Formula  System  Method  Remark  E$_{act}$ (adsorbed reactants → TS) [eV]  ΔE‡ relative to separated reactants [eV]  Reverse activation barrier E$_{a}$,r with respect to the adsorbed products [eV]  Overall activation energy (maximum energy increase from any state to any later state, including desorption) [eV]
α-cristobalite SiO2(101) with 4.9 single silanols per nm²  reaction O-AlMe(OiPr)* + H2 → O-AlH(OiPr)* + CH4 (co-reactant's ligand exchange; following O-H* + AlMe2(OiPr) → O-AlMe(OiPr)* + CH4; the grafted Al is bonded to one O and one OH of the surface), 1.63 nm² cell  HSE06-D3(BJ)//r2SCAN+rVV10  r2SCAN+rVV10 missed its lab check on barriers  1.94  1.85  2.25  1.94